DFT results

near-interfacial O_i defect in an a-ZrO2/a-Al2O3 stack, 2.6 Å into the amorphous Al2O3 from interface 2, bonded to 2 Al + 1 O at charge +2, bonded to 3 Al at charge -2; HISS (remark: one site in one model; a metastable level in HSE06; the defect moves or rebonds away from this site; not converged with the cell's size; its depth differs with its charge; the same calculation in HSE06 missed its lab check); ε(-1/-2) − E_VBM, a-ZrO2: 2.22 eV